MACE-MPA-0 (machine-learned potential) predicts that Co5Cu2Ru [Immm] (+3% shear strain between [001] and [100]) has an energy relative to the unstrained structure of 4.045 meV/atom and a shear stress τ of 3.711 GPa.
DFT-PBEsol gives Pt7Pb [Fm-3m] (-1% biaxial strain in the (110) plane) an energy relative to the unstrained structure of 2.092 meV/atom and an average in-plane stress (tensile positive) of -2.143 GPa.